Simulation summary

| compound | space group | case | functional | remark | result |
|---|---|---|---|---|---|
| monoclinic hafnia | P21/c, #14 | native O interstitial (O_i), global-minimum configuration found for each charge state | r2SCAN | not checked against measurements | relaxation volume for q = -2, E_F at the VBM 4.2 Å^3; charge-state -2 relaxation volume, Fermi level pinned to the conduction band edge 2.5 Å^3; slope of defect formation energy vs. (001) biaxial tensile strain, charge state -2, Fermi level at VBM 20 meV/%; strain sensitivity of the charged-state formation energy at the VBM, q = -2, uniaxial tensile stress along [100], signed per unit tensile strain -18 meV/% |
| amorphous form of InGaZnO4 | - | O atom (bonded to 2 In and 2 Ga; 2.80 Å from the defect) at an O vacancy (charge 0; the missing O was bonded to 3 In and 1 Ga; nearest metals In at 1.9 Å, In at 2.0 Å, In at 2.5 Å, Ga at 2.5 Å and Ga at 2.9 Å) | HSE06 on r2SCAN geometries | such values missed their lab check; a learned potential made the glass; the sign means little, as η is near 1 | oxygen-17 quadrupolar coupling C_Q -2.44 MHz |
| gas-phase dissociation La(OMe) → La + OCH3 | - | - | CCSD(T)//ωB97X-D3(BJ) | not checked against measurements; spin-contaminated; an atom's spin-orbit lowering may be too small | bond dissociation energy at 0 K 5.05 eV |
| bare Co(0001) | - | reaction AlMe2(OiPr) → AlCH3* + CH3* + C3H7O* (in which further bonds part too; AlMe2(OiPr) = isopropoxodimethylaluminium), 0.84 nm² cell | r2SCAN+rVV10 | other bonds change too | Bader partial charge on the reacting Co atom in the transition-state structure 0.02 e; Bader partial charge on the reacting Al atom in the transition-state structure 1.97 e; Bader partial charge on the reacting O atom in the transition-state structure -1.15 e |
| rutile TiO2 with 2 Ga for Ti and 1 O vacancy in 8 formula units | - | lowest arrangement found, (110) film clamped to the lattice of SnO2, space group P1, the ideal rutile cell's axes a ≤ b | PBEsol on r2SCAN+rVV10 geometries | not checked against measurements; for one orientation of the dopants | average Born effective charge of O along the a axis -2.53 e; avg. O Born effective charge (BEC, bb component) -2.60 e; Born effective charge along c averaged over all O ions -2.84 e |
| SiMe3Cl adsorbed on bare β-Si3N4(0001) | - | coverage 0.67 per nm², intact | RPA+rSE@PBEsol//r2SCAN+rVV10 | not checked against measurements; the surface is metastable, as it has a lower form; at best metastable, as a reacted form is lower in r2SCAN+rVV10 | adsorption energy E_ads (negative = exothermic) -1.17 eV |
| substitutional Br impurity at a lattice site 2.5 Å beneath the (111) surface of Mo | - | - | RPBE on rescaled rev-vdW-DF2 geometries | the same calculation in rev-vdW-DF2 missed its lab check on pure metals | E_sub (Br from HBr(g) − ½H2(g), Mo to Mo(s)) 4.79 eV; solute segregation energy (zero at the corresponding site 5.2 Å deep, negative where this site is more stable) 0.29 eV |
| the aqueous equilibrium C5H10NO2⁺ ⇌ C5H9NO2 + H⁺ | - | ligand, in any protonation state: L-prolinate | r2SCAN-D4/SMD//B3LYP-D4 with no outer waters and a literature proton hydration energy | the same calculation in ωB97M-V/SMD missed its lab check; the method's mean absolute error on like measurements is 3.4 log units | ionisation constant pKa at 25 °C 1.7 |
| 4H-silicon carbide | - | Ru on the Si site (RuSi), 4H phase, neutral defect on the Si h site | HSE06 | from a small supercell, whose images affect the defect strongly | on-site force constant of Ru along the softest direction 21.7 eV/Å²; middle eigenvalue of the on-site force-constant matrix of Ru 21.7 eV/Å²; on-site IFC of Ru (stiffest axis) 22.4 eV/Å² |
| Co substituting for Si at the coincidence interface of B20 CoSi(001) with two sheets of graphene | - | one antisite atom per 0.77 nm², matched at 4:15 surface cells, rotated by 15°, graphene strained by 0.8% and -3% | r2SCAN+rVV10 | not checked against measurements; an idealized interface, with no sites tried inside the graphene; the host has moments that may be an artifact; the interface was relaxed in a higher electronic state | ΔE_seg for the lowest-energy segregation site, bulk CoSi substitutional reference (negative = attractive) -0.48 eV |
| (10-10) surface of LaCl3 | - | reaction La* + 3 Cl* + 2 Hacac(g) → La vacancy + LaCl(acac)2(g) + 2 HCl(g) at a top La atom (originally bonded to 8 Cl), periodic surface cell, 1.96 nm² in area | rev-vdW-DF2//r2SCAN+rVV10 | r2SCAN+rVV10 missed its lab check on which materials etch | net reaction energy per atom removed 3.68 eV |
| electron-impact dissociative attachment of GaH2(NH2) gas forming GaH(NH2) and H⁻ | - | - | ωB97M-V//ωB97X-D3(BJ) | not checked against measurements | thermochemical threshold at 0 K 2.71 eV |
| interstitial C near the SiO2/4H-SiC interfaces on both polar faces | - | 3.3 Å into the amorphous SiO2 from interface 1, the Si face, (0001), of 4H-SiC against SiO2, bonded to 1 O + 1 Si at charge +2, bonded to 1 O + 2 Si at charge -2 | HISS | one site in one model; one charge is only metastable; includes a wider rearrangement of the stack; the same calculation in HSE06 missed its lab check | -1/-2 trap level above the valence band edge of 4H-SiC 4.47 eV |
| Zr2Si | I4/mcm | - | rev-vdW-DF2 | not checked against measurements | Gibbs energy of formation, harmonic approximation, 200 °C -0.758 eV/atom; Gibbs energy of formation, harmonic approximation, 300 °C -0.753 eV/atom; Gibbs energy of formation, harmonic approximation, 400 °C -0.748 eV/atom |
| fragmentation of an isolated W(CO)5(PH3) molecule into W(CO)5⁻ and PH3 upon electron attachment | - | - | r2SCAN-D4//ωB97X-D3(BJ) | not checked against measurements | thermochemical threshold at 0 K -0.74 eV |
| monoclinic ZrO2 | P21/c | Nb migration by the vacancy mechanism, path: the lowest for long-range travel along one line, on Zr's site, paired with a vacancy of Zr, charge -3 | PBEsol | not checked against measurements | migration barrier 3.02 eV |
| chlorine-passivated Si(111) surface with one Cl per outermost Si atom | - | C atom (in CH3; bonded to 3 H, and to Si of the surface) of reacted AlMe3 (split into C2H6AlCl (with Cl from the slab, with no bond to the surface) and CH3 (on Si)), θ = 0.87 nm⁻² | HSE06 ΔSCF on r2SCAN+rVV10 geometries | not checked against measurements; other products may be lower | ΔBE(C 1s) vs. C bonded to 3 H and Al in AlMe3(g) -0.21 eV |
| ilmenite BaZrO3 | - | space group R-3, zero stress | r2SCAN+rVV10 | not checked against measurements; the ilmenite-type cell's phonons weren't tested | shortest crystallographic axis length 5.756 Å; length of the second-longest cell vector 5.756 Å; largest unit cell length 16.945 Å; formula-unit volume 81.03 Å^3; largest displacement magnitude u_max from ideal positions 0.22 Å |
| CoSi2(111) (bare, Si-Co-Si termination) | - | surface Co atom (bonded to 7 Si, and to Al of the adsorbate; 0.6 Å below the adsorbate-free surface's top heavy atom) beside intact adsorbed AlMe2(OiPr), θ = 0.91 nm⁻² | PBEsol ΔSCF on r2SCAN+rVV10 geometries | its lab check passed, but had no case like this; its calibration, in a metal, may not carry over; at best metastable, as a reacted form is lower | Co 2p3/2 core-level binding energy (CLBE, Fermi-level reference, aligned to one measured peak) 778.55 eV |
| bare Ru(0001) surface | - | Cl atom (bonded to 3 Ru of the surface) of reacted AlCl3 (split into AlCl2 (on Ru) and Cl (on Ru)), θ = 0.99 nm⁻² | r2SCAN+rVV10 | other products may be lower | distance from Cl to the nearest surface Ru atom 2.46 Å; Cl-Ru bond length to surface (max) 2.48 Å; vertical position with respect to the top non-H surface atom prior to adsorption 1.9 Å |
| wurtzite Ga0.75Sc0.25N with Gd on 16.7% of the cation sites | - | stress-free, one quasi-random Ga28Sc12Gd8N48 cell, single domain | PBEsol | not checked against measurements | elastic constant C11 230 GPa; elastic constant C12 130 GPa; elastic constant C13 116 GPa; elastic constant C33 183 GPa; elastic constant C44 65 GPa |
| α-cristobalite SiO2(101) surface with 4.9 single silanol groups per nm² | - | band of the bend of NH bonded to Hf and N (mixed with the Hf-N stretch of NH bonded to Hf and N; the lower in wavenumber of 2 such; one mode per cell) at the reacting site after the step O-HfCl3* + N2H4 → O-HfCl2(NHNH2)* + HCl (earlier: HfCl4 binds at O-H and loses Cl as HCl), computational cell 1.6 nm² in area | PBEsol | not checked against measurements; the product may have lower forms; less sure, as it couples to atoms that were held | IR intensity per cell with the field normal to the surface 1.0 km/mol |
| perovskite SrHfO3 with 1 Mg for Hf and 1 O vacancy in 8 formula units | - | lowest arrangement found, stress-free, space group P1, pseudocubic axes a ≤ b ≤ c, single domain at 0 K and fixed strain | r2SCAN+rVV10 with PBEsol's Born charges and ε∞ | not checked against measurements | a-axis large-signal dielectric constant κ for a ±1 MV/cm field swing 27.2; a-axis polarisation induced by a field of 1 MV/cm in the less polarisable sense 2.31 μC cm⁻²; dielectric energy density under 1 MV/cm applied in the less polarizable sense along a 1.15 J/cm³; field-induced polarization along a at 1 MV/cm (softer sense) 2.32 μC cm⁻²; energy storage density (ESD) at 1 MV/cm in the softer of the ±a directions 1.17 J/cm³ |
| pair of neutral Kr and Ba atoms in vacuum | - | collision: head-on, energy: CM frame, electronic state: lowest found | scalar-relativistic r2SCAN | not checked against measurements | internuclear separation at closest approach for E = 1000 eV 0.697 Å; internuclear separation at closest approach for E = 3000 eV 0.4901 Å |
| 3-layer stack of α-In2Se3 (fourfold side down) in AbBcA CbBaC AbBcA stacking | - | registry given bottom first, anions in caps | r2SCAN+rVV10 | rough, as the gap is nearly or fully closed | interlayer distance between the facing atomic planes of layers 1 and 2 from the bottom 3.092 Å; interlayer distance between the facing atomic planes of layers 2 and 3 from the bottom 3.091 Å |
| amorphous AlOF | - | reaction Al* + F* + H2(g) → AlH* + HF(g) at a top Al atom (originally bonded to 4 F and 2 O), in a rebuilt form of the surface, 1.39 nm² cell | HSE06-D3(BJ)//r2SCAN+rVV10 | not checked against measurements; one site of one small amorphous model | reaction energy of ligand uptake 1.79 eV |
| SiH2(NEt2)2 adsorbed on bare Ir(111) | - | coverage 0.63 per nm², reacted: split into SiC8H20N2 (on Ir) and 2 × H (on Ir), 2 Si-H bonds opened | vdW-DF2 | the same calculation in r2SCAN+rVV10 missed its lab check; other products may be lower | reactive adsorption energy relative to the gas-phase molecule (negative = exothermic) -2.25 eV |
| Al (aluminum) | Fm-3m, #225 | substrate-free layer, 0.69 nm thick, parallel to the (111) plane, 3 layers of atoms, upper face decorated with ordered fluorine adatoms (7.3 nm⁻²), J ∥ [1-21], T = 300 K | RPBE on rescaled r2SCAN geometries | not checked against measurements; partly reconstructed from the ideal cut | width-normalised ballistic conductance for a chemical potential shift of -0.2 eV 12.5 G₀/nm; width-normalised ballistic conductance for a chemical potential shift of -0.1 eV 13.0 G₀/nm; width-normalised ballistic conductance for a chemical potential shift of +0.1 eV 14.0 G₀/nm; width-normalised ballistic conductance for a chemical potential shift of +0.2 eV 14.2 G₀/nm |
| aqueous SiH(NH2)2-NHSiH3 + H2O reaction assisted by H3PO4 (Si–N cleavage, cluster model of hydrogen-rich nitride or polysilazane) | - | extra explicit waters: 3, etchant: 1 M, mechanism: associative | PBE0-D3(BJ)/SMD//B3LYP-D4 | this method missed its lab check | Gibbs free energy of the third intermediate (adduct) relative to the separated reactants at 25 °C -39.0 kJ mol⁻¹; ΔG(INT4) vs. separated reactants (adduct, 25 °C) -50.4 kJ mol⁻¹; Gibbs free energy of the fifth transition state (Si–O bond cleavage) relative to the separated reactants at 25 °C -27.3 kJ mol⁻¹; ΔG for forming the fifth intermediate, an adduct, from the separate reactants at 25 °C -66.7 kJ mol⁻¹; ΔG(INT6) vs. separated reactants (adduct, 25 °C) -24.4 kJ mol⁻¹; relative Gibbs energy of adduct IM7 at 25 °C (separated reactants = 0) -48.3 kJ mol⁻¹ |
| amorphous In-Zn oxide (In:Zn = 2:1) | - | In atom (with a share of the trapped electrons; neighbours O at 2.13, 2.17, 2.29 and 2.42 Å; nearest metal Zn at 2.65 Å; 2.53 Å from the defect) at interstitial H (charge -1; as a hydroxyl; nearest metals In at 2.5 Å, Zn at 2.6 Å, In at 2.7 Å, In at 2.9 Å and In at 2.9 Å) | r2SCAN | a learned potential made the glass; it may ionize in a larger cell; metals trap two of the electrons, and in HSE06 such forms are almost never as stable as charge +1; includes a lasting rearrangement of the glass | Δn_s in the atomic sphere relative to the same atom without the defect 0.10 |
| the gas-phase dissociative electron attachment e⁻ + MoCl(PMe3) → MoCl⁻ + PMe3 | - | - | r2SCAN-D4//ωB97X-D3(BJ) | not checked against measurements; a ground state's spin is unsure | thermochemical threshold at 0 K 0.53 eV |
| amorphous Al2O3 with 7.2 OH/nm² | - | inhibitor layer of butylphosphonic acid (bound by BuPO3H2 + OH* → PC4H10O3* + H2O), 1.11 nm² of surface per supercell | optB88-vdW//r2SCAN+rVV10 | r2SCAN+rVV10 missed its lab check on layers' densities and losses; one patch of a glass that a learned potential made; the slab has a lower form | number of molecules per unit area at saturation (until sites run out or further molecules gain over 1.2 eV less than the first) 5.4 molecules per nm² |